Compound	Symmetry	System	Method	E<sub>surf</sub> [J/m2]
orthorhombic iron rhodium boride FeRh<sub>6</sub>B<sub>3</sub>	Cmc2<sub>1</sub>	(110)-oriented surface	DFT-r2SCAN	2.12